Computed values

| formula | space group | theory | shear modulus [GPa] | Young's modulus [GPa] | Poisson ratio | density [g/cm³] | hydrostatic bulk modulus [GPa] | universal anisotropy index | lab value |
|---|---|---|---|---|---|---|---|---|---|
| Sc-Pd-Au-Ga compound ScPdAuGa | F-43m, No. 216 | r²SCAN | 13.0 | 37.7 | 0.45 | 10.4 | 130 | 1.9 | - |
| Mg-Ta-Pd compound MgTaPd6 | P4/mmm, No. 123 | r²SCAN | 74.9 | 196 | 0.31 | 11.5 | 173 | 0.84 | - |
| Tb-Cu-In compound TbCuIn | P-62m, No. 189 | r²SCAN | 43.7 | 112 | 0.28 | 8.92 | 83.7 | 1.6 | - |
| lithium barium tungsten nitride (LiBa4W2N7) | P2/c, No. 13 | r²SCAN | 32.8 | 84.4 | 0.29 | 6.53 | 63.5 | 0.61 | - |
| Hf8C3N4 | C2/m, No. 12 | r²SCAN | 174 | 421 | 0.21 | 13.2 | 246 | 0.02 | - |
| Fe-Co-Sn compound FeCoSn2 | P2/m, No. 10 | r²SCAN | 57.9 | 147 | 0.27 | 8.26 | 107 | 0.27 | - |
| PdNTe | P21/c | r2SCAN+rVV10 | 8.8 | 23.2 | 0.32 | 6.17 | 13.8 | 11 | - |
| Mg-Hf-Co-Ir compound MgHfCoIr | F-43m, No. 216 | r²SCAN | 71.3 | 185 | 0.30 | 12.2 | 154 | 0.26 | - |
| K3Sc(PO4)2 | P-3 | r²SCAN | 33.9 | 86.8 | 0.28 | 2.99 | 59.5 | 1.4 | - |
| sodium magnesium technetium nitride (NaMg2TcN4) | Pmn21, No. 31 | r²SCAN | 45.1 | 118 | 0.30 | 3.46 | 97.3 | 0.37 | - |
| CoNb4C2S4 | P2/m | r²SCAN | 87.4 | 215 | 0.23 | 6.00 | 128 | 0.36 | - |
| CuZn2InSe4 | I-42m | r²SCAN | 26.6 | 70.0 | 0.32 | 5.49 | 63.4 | 0.89 | - |
| Ba-Mg-Sn compound BaMgSn3 | I-4m2, No. 119 | r²SCAN | 5.7 | 16.2 | 0.43 | 5.47 | 38.3 | 0.95 | - |
| double perovskite Ba2CoWO6 | - | r2SCAN+U | 67.7 | 175 | 0.29 | 7.59 | 141 | 0.57 | - |
| Ba-La-Ga compound BaLa2Ga6 | P6/mmm, No. 191 | r²SCAN | 45.9 | 110 | 0.20 | 6.06 | 60.0 | 0.08 | - |
| C9H11BO4 | P-1, No. 2 | r2SCAN+rVV10 | 7.8 | 20.1 | 0.28 | 1.52 | 13.9 | 4.1 | - |
| Hf4GaC2P | P-6m2, No. 187 | r²SCAN | 117 | 284 | 0.21 | 11.1 | 166 | 0.04 | - |
| lanthanum nickel phosphide (LaNi5P3) | Cmcm, No. 63 | r²SCAN | 77.9 | 203 | 0.30 | 7.25 | 173 | 0.21 | - |
| SrAlSiN3 | P21 | r²SCAN | 102 | 255 | 0.25 | 4.18 | 172 | 0.46 | SrAlSiN3 (orthorhombic, Cmc21): density = 4.145 g/cm³ (calculated from X-ray cell) |
| Zr3Ni3PdAs4 | Pm | r²SCAN | 61.4 | 161 | 0.31 | 7.71 | 139 | 0.15 | - |
| Pd-Au-Zn compound Pd2AuZn3 | P4/mmm, No. 123 | r²SCAN | 34.2 | 95.5 | 0.39 | 11.6 | 150 | 4.5 | - |
| Y-Cu-Ag compound Y5Cu4Ag | P4/mmm, No. 123 | r²SCAN | 35.6 | 92.1 | 0.29 | 6.26 | 74.2 | 0.00 | - |
| calcium yttrium selenide (CaY2Se4) | Imma, No. 74 | r2SCAN+rVV10 | 32.7 | 79.9 | 0.22 | 4.54 | 47.9 | 0.32 | CaY2Se4 (Yb3Se4 type): density = 4.47 g/cm³ (X-ray) |
| Ir-Pd-Al compound IrPd2Al8 | C2/m, No. 12 | r²SCAN | 54.8 | 144 | 0.31 | 5.93 | 129 | 0.52 | - |